- transfer of one hydrogen atom from adsorbed Mo(NH3)(OH) to the Mo/N-terminated β-Mo2N(001) surface to leave adsorbed Mo(NH2)(OH): harmonic transition-state theory on optB88-vdW//rev-vdW-DF2 (remark: the same calculation in rev-vdW-DF2 missed its lab check on barriers; the program warned about an electronic state) log10 of the reverse rate constant in s⁻¹ at 300 °C, per site at unit coverages -2.3
- CoSi2 in Fm-3m, free-standing 1.23 nm thick (111) film, 12 atomic layers, both faces Si-terminated and cut 0.77 Å above the next Co layer, with 8.2 H atoms/nm² adsorbed in an ordered layer on the top face, 300 K, current along [1-21]: RPBE on rescaled r2SCAN geometries (remark: not checked against measurements) ballistic conductance per unit width at E − EF = -0.2 eV 10.9 G₀/nm, ballistic conductance per unit width at E − EF = -0.1 eV 11.6 G₀/nm, ballistic conductance per unit width at E − EF = +0.1 eV 10.3 G₀/nm, ballistic conductance per unit width at E − EF = +0.2 eV 9.89 G₀/nm
- gas-phase dissociative ionization e⁻ + ZnEt(OH) → Zn(OH)⁺ + C2H5 + 2 e⁻: r2SCAN-D4//ωB97X-D3(BJ) (remark: not checked against measurements) thermodynamic threshold (T = 0 K) 11.61 eV
- a-Si:H with 10 at.% H (H12Si108 model), reaction Si-Si + HF → Si-F + H-Si of one molecule with one Si-Si bond, at one 2.49 Å bond picked for a low transition state, with the attacked Si bonded to 4 Si, and the leaving Si to 4 Si at angles of 82°, 111° and 132° to the bond: PBE0-D3(BJ) on r2SCAN+rVV10 geometries (remark: not checked against measurements; a learned potential made the glass; some cells of the glass have a lower form) pre-reactive complex energy relative to the separated reactants (free molecule and empty glass) -0.15 eV
- initially bare amorphous HfO2, after adsorbing 7.5 HF per nm², 1.20 nm² cell: r2SCAN+rVV10 (remark: a rebuilt layer, which a real surface needn't reach; from a provisional projection; one patch of a glass that a learned potential made) baseline mean ICOHP per surviving O–Hf back bond, prior to modification, surface O that goes on to bond 1 added H -6.05 eV, ⟨ICOHP⟩ of intact O–Hf backbonds, after modification, surface O with 1 added H -4.19 eV
- bare Ru(0001), ordered monolayer of the alkyne C6H10 (R-C≡CH → RCC* + ½ H2, R = butyl), 3.97 molecules per nm², 1 per cell: BEEF-vdW on rev-vdW-DF2 geometries (remark: not checked against measurements) monolayer formation energy per molecule from the uncoated substrate and the vapor (negative values favorable) -2.22 eV, φ (uncoated substrate) 5.23 eV
- In-Ga-O in the amorphous phase (In:Ga at. ratio 1:1), defect-free: r2SCAN with semicore states (remark: such values missed their lab check; a learned potential made the glass) site-averaged absolute NQCC (C_Q) of O-17, mean across 4 quenched structures 4.19 MHz, average magnitude of the ¹⁷O quadrupole coupling constant C_Q, lowest of 4 melt-quenched structures 4.03 MHz, mean absolute ¹⁷O quadrupolar coupling constant C_Q (maximum of 4 quenched samples) 4.43 MHz, scatter (1σ) of the mean size of the quadrupole coupling C_Q of ¹⁷O (over 4 quenched samples) 0.17 MHz, mean size of the quadrupole coupling C_Q of ⁷¹Ga (mean over 4 quenched samples) 17.5 MHz, mean size of the quadrupole coupling C_Q of ⁷¹Ga (lowest of 4 quenched samples) 16.6 MHz
- gaseous Ir(O2CH), name: (formato)iridium: ωB97M-V//ωB97X-D3(BJ) (remark: a ground state's spin is unsure) Ir 5d weight in the hole orbital created by vertical ionization 76 %, Ir 6s weight in the hole orbital created by vertical ionization 21 %, root-mean-square orbital radius r_rms of the electron removed by vertical ionization 1.3 Å
- β-gallium oxide in No. 12, carbon on the oxygen site next to hafnium on the gallium site (CO–HfGa), charge -1, at a 6-fold site of Ga and a 4-fold site of O, C1 symmetry, atom: the defect's C, with 3 Ga and 1 Hf as neighbours: r2SCAN meta-GGA Einstein frequency along the stiffest axis (all other atoms fixed) 894 cm^-1, second-highest vibrational wavenumber from the single-atom partial Hessian (all other atoms frozen) 710 cm^-1, ν̃_E (softest axis, all other atoms fixed) 629 cm^-1
- gaseous GeCl2(OiPr), name: dichloro(isopropoxo)germanium: ωB97M-V//ωB97X-D3(BJ) (remark: not checked against measurements) first vertical ionization energy 8.98 eV, vertical electron affinity 2.42 eV, adiabatic electron affinity 3.59 eV, vertical detachment energy (VDE) of the anion 4.39 eV
- the Ta-terminated rock-salt TaN(111) / CsCl-type RuAl(110) junction, listed from the bottom up, matched at 12:8 surface cells, strained by up to 2.2%, each crystal's close-packed rows turned from the last one's by 8°: PBEsol + Landauer transport (remark: the same calculation in r2SCAN missed its lab check on sharp joins of pure metals; an idealized interface; may not be converged) specific resistance 2.41 fΩ m², avg. electron reflectance as seen from the bottom TaN side 80.6 %, mean interface reflection probability for electrons from the upper RuAl 76.2 %, ballistic Landauer conductance per unit area 0.3252 ×10¹⁵ S/m²
- Si–H bond oxidation by peracetic acid (PAA) in water for the Si(SiH3)(SnH3)(OH)-H cluster model of SiGeSn, 3 further explicit waters, etchant at 1 mol/L, multistep oxidation: r2SCAN-D4/SMD//B3LYP-D4 (remark: this method missed its lab check) activation free energy at 25 °C (largest rise from the reactants or any earlier minimum) 57.1 kJ mol⁻¹, log10(k_Eyring/s⁻¹) per bond at 25 °C with 1 mol/L etchant 2.8